PBEsol on r2SCAN geometries run on sodium in place of an tantalum atom in amorphous Ta75Si25, avg. over sites (remark: not checked against measurements; a learned potential made the glass) finished: substitution energy (against bulk Na and bulk Ta) = 3.08 eV